Q: What does HSE06 hybrid DFT give for Ni4PdCo (space group C2/m) (under uniaxial strain of +1.5% in the [100] direction) (remark: doubtful: the cells may be in different spin or electronic states, so their differences needn't come from the stated change)?
A: The density of states within about 0.2 eV of the Fermi energy is 0.320 states/eV per atom, the spin polarization ratio near the Fermi energy is -30.39 % and the highest spin magnetic moment among all atomic sites is 2.106 μB.

Task: estimate the r2SCAN meta-GGA result for CoNbHfSi2 (space group C2/m) ((010) biaxial strain, ε = +3%).
Answer: density of states within about 0.2 eV of the Fermi energy 0.569 states/eV per atom, strain energy 23.68 meV atom⁻¹ and direction-averaged in-plane stress σip (positive for tension) 8.014 GPa

Task: estimate the AM05 result for Hf2S (space group P63/mmc) (-0.8% uniaxial strain along [1-100]) (remark: doubtful).
Answer: density of states within about 0.2 eV of the Fermi energy 0.474 states/eV per atom

Task: estimate the r2SCAN meta-GGA result for PtRhMo4 (space group F-43m) (at the lattice parameters of Cr4RhPt).
Answer: density of states within about 0.2 eV of the Fermi energy 0.620 states/eV per atom

Task: estimate the MN12-SX result for wolfram (space group Fd-3m).
Answer: density of states within about 0.2 eV of the Fermi energy 0.864 states/eV per atom

Q: What does r2SCAN meta-GGA give for SnCuAu2Te4 (space group I-42m)?
A: The density of states within about 0.2 eV of the Fermi energy is 0.424 states/eV per atom, the Hill shear modulus is 15.25 GPa, the isotropic Young's modulus in the Voigt–Reuss–Hill (VRH) scheme is 41.90 GPa, the elastic stiffness coefficient c11 is 65.59 GPa, the elastic stiffness coefficient c12 is 48.74 GPa and the elastic stiffness coefficient c13 is 49.32 GPa.

Task: estimate the LDA+SOC result for Al5CoTi2 (space group P4/mmm).
Answer: density of states within about 0.2 eV of the Fermi energy 0.680 states/eV per atom, highest spin magnetic moment among all atomic sites 0.358 μB and maximum on-site orbital magnetic moment (absolute value) 0.027 μB

Task: estimate the GGA-PBEsol result for Pt2NbLi (space group P4/mmm) ((001) biaxial strain, ε = -1%).
Answer: density of states within about 0.2 eV of the Fermi energy 0.593 states/eV per atom and direction-averaged in-plane stress σip (positive for tension) -2.430 GPa

Task: estimate the r2SCAN meta-GGA result for WTl2F6 (space group P-3m1) (at the lattice parameters of Tl2CrF6).
Answer: density of states within about 0.2 eV of the Fermi energy 1.728 states/eV per atom

Task: estimate the r2SCAN meta-GGA result for Sc5Sb4S (space group Immm) (under uniaxial strain of -1.6% in the [010] direction).
Answer: density of states within about 0.2 eV of the Fermi energy 0.258 states/eV per atom, strain energy 3.400 meV atom⁻¹ and uniaxial normal stress (compression negative) -2.819 GPa

Task: estimate the r2SCAN meta-GGA result for GaIr2Ti (space group I4/mmm) (under uniaxial strain of -3% in the [001] direction).
Answer: density of states within about 0.2 eV of the Fermi energy 0.236 states/eV per atom, mean Fermi velocity ⟨vF⟩ 7.151 10⁵ m/s, strain energy 10.62 meV atom⁻¹ and uniaxial normal stress (compression negative) -8.094 GPa

Task: estimate the rSCAN result for In2NiCo (space group P3m1) (at the lattice parameters of AgNiIn2).
Answer: density of states within about 0.2 eV of the Fermi energy 0.605 states/eV per atom, spin polarization ratio near the Fermi energy -47.97 % and highest spin magnetic moment among all atomic sites 2.057 μB

Task: estimate the GGA-PBEsol result for Cu4NiRh5 (space group P3m1) (at the lattice parameters of Co5NiCu4).
Answer: density of states within about 0.2 eV of the Fermi energy 1.031 states/eV per atom

Task: estimate the DFT-LDA result for TaY2As3O (space group Immm).
Answer: density of states within about 0.2 eV of the Fermi energy 0.176 states/eV per atom

Task: estimate the HLE17 result for Pd4NbTi (space group C2/m) (at the lattice parameters of TiVPd4).
Answer: density of states within about 0.2 eV of the Fermi energy 0.766 states/eV per atom

Task: estimate the PBEsol+D3(BJ) result for plumbic oxide (space group Fm-3m).
Answer: density of states within about 0.2 eV of the Fermi energy 0.249 states/eV per atom and mean Fermi velocity ⟨vF⟩ 2.203 10⁵ m/s

Task: estimate the r2SCAN meta-GGA result for Al2CoLu (space group Cmcm).
Answer: density of states within about 0.2 eV of the Fermi energy 0.636 states/eV per atom, Hill shear modulus 58.09 GPa, isotropic Young's modulus in the Voigt–Reuss–Hill (VRH) scheme 147.1 GPa, isotropic Poisson ratio (VRH) 0.266, polycrystalline longitudinal sound velocity 5.043 km s⁻¹ and transverse acoustic velocity vT in polycrystalline form 2.847 km s⁻¹

Task: estimate the N12 result for AlTi2C (space group R3m) (at the lattice parameters of Ti2GaC).
Answer: density of states within about 0.2 eV of the Fermi energy 0.357 states/eV per atom and mean Fermi velocity ⟨vF⟩ 3.983 10⁵ m/s

Task: estimate the GGA-PBEsol result for ordered Lu2Si0.5Ge0.5S (space group Cmmm).
Answer: density of states within about 0.2 eV of the Fermi energy 0.191 states/eV per atom

Task: estimate the GGA-PBEsol result for ScZrP4 (space group P6/mmm).
Answer: density of states within about 0.2 eV of the Fermi energy 0.551 states/eV per atom, elastic stiffness coefficient c11 142.4 GPa, elastic stiffness coefficient c12 142.9 GPa, elastic stiffness coefficient c13 63.83 GPa, elastic stiffness coefficient c33 187.2 GPa and elastic stiffness coefficient c44 7.27 GPa

Q: What does DFT-LDA give for NbTaO (space group P4mm)?
A: The density of states within about 0.2 eV of the Fermi energy is 0.598 states/eV per atom.

Task: estimate the LAK result for Mo2NbS4Se2 (space group P3m1).
Answer: density of states within about 0.2 eV of the Fermi energy 0.278 states/eV per atom

Q: What does OFR2 give for AlGa6Zn (space group P4/mmm) (pressure: 10 GPa)?
A: The density of states within about 0.2 eV of the Fermi energy is 0.371 states/eV per atom.

Q: What does GGA-PBEsol give for In3Ta2 (space group P4/m)?
A: The density of states within about 0.2 eV of the Fermi energy is 0.574 states/eV per atom, the Hill shear modulus is 45.94 GPa, the isotropic Young's modulus in the Voigt–Reuss–Hill (VRH) scheme is 123.0 GPa, the elastic stiffness coefficient c11 is 190.6 GPa, the elastic stiffness coefficient c12 is 99.07 GPa and the elastic stiffness coefficient c13 is 98.00 GPa.